Simulation summary

PBEsol gives LiZrCoSi [P4/nmm] a magnetic moment per atom of 0.13 μ_B/atom.

HSEsol gives V2CrIr9 [P4/mmm] a magnetic moment per atom of 0.16 μ_B/atom.

r2SCAN+rVV10 gives VSn$_{2}$PtSe$_{8}$ [#156] a magnetic moment per atom of 0.10 μ_B/atom.

HSE06 predicts that Cu$_{4}$O$_{3}$ [#141] ([100] axis strained uniaxially by -1.5%) has a magnetic moment per atom of 0.29 μ_B/atom.

mBEEF gives InMnVCl6 [P312] a magnetic moment per atom of 0.78 μ_B/atom.

optB88-vdW gives Mn$_{2}$AlB$_{2}$ MAB phase [#65] (+2.4% biaxial strain in (100), no Poisson relaxation) a magnetic moment per atom of 0.18 μ_B/atom.

r2SCAN gives Co4Pt3 [I4/mmm] a magnetic moment per atom of 1.27 μ_B/atom.

HSE06 gives ZrTaTi$_{2}$V$_{2}$Ru$_{2}$ [#115] a magnetic moment per atom of 0.00 μ_B/atom.